Simulation summary

Crystal & Space group & Case & Functional & Result \\
\hline
Bi$_2$MnTe$_4$ & R$\bar{3}$m & nanosheet, thickness 1 layer & r²SCAN+D3(BJ) & mean distance to the nearest neighbour 2.985 Å; height between the outermost atoms 10.87 Å; lattice constant a 4.299 Å \\
Ti2S2Se & P-3m1 & sheet, 2 layers & PBE+D3(BJ) & mean distance to the nearest neighbour 2.335 Å; height between the outermost atoms 16.39 Å; mean spacing of the layers 9.644 Å \\
WTiSi$_4$(110) surface & F222 & thickness t = 4.0 Å & GGA-PBEsol & mean distance to the nearest neighbour 2.434 Å; distance between the film's outermost nuclei 3.426 Å; shortest distance between two atoms 2.391 Å \\
Ni3CuSn2 & P-6m2 & (11-20) surface, 8.6 Å film & GGA-PBE & mean distance to the nearest neighbour 2.531 Å; distance between the film's outermost nuclei 8.492 Å; shortest distance between two atoms 2.478 Å \\
MoW$_2$Si$_6$(001) surface & C222 & thickness t = 13.3 Å & GGA-PBE & mean distance to the nearest neighbour 2.513 Å; distance between the film's outermost nuclei 11.19 Å; shortest distance between two atoms 2.444 Å \\
Ni$_3$Nb(100) surface & Pmmn & thickness t = 8.4 Å & r2SCAN meta-GGA & mean distance to the nearest neighbour 2.493 Å; distance between the film's outermost nuclei 6.275 Å; shortest distance between two atoms 2.420 Å \\
silver indium ditelluride(11$\bar{2}$0) surface & R3m & thickness t = 6.6 Å & GGA-PBEsol & mean distance to the nearest neighbour 2.768 Å; distance between the film's outermost nuclei 5.263 Å; shortest distance between two atoms 2.695 Å \\
cubic dimagnesium stannide(110) surface & - & thickness t = 11.9 Å & GGA-PBEsol & mean distance to the nearest neighbour 2.887 Å; distance between the film's outermost nuclei 9.895 Å; shortest distance between two atoms 2.853 Å \\